r²SCAN predicts that He trapped at a vacancy of Al in TiAl3 (I4/mmm) (the lowest of the inequivalent Al sites, He next to 4 Ti and 8 Al) has a closest He-Ti contact of 2.73 Å, a closest He-Al contact of 2.89 Å and a d(He–V_Al) with the vacancy at the nearest ideal Al site of 0.00 Å.